Calculated properties

According to PBEsol, monoclinic IrRhCo2 (Cm, #8) has a shortest bond length from Rh to its first coordination sphere of 2.528 Å and a maximum first-shell bond length around rhodium of 2.624 Å.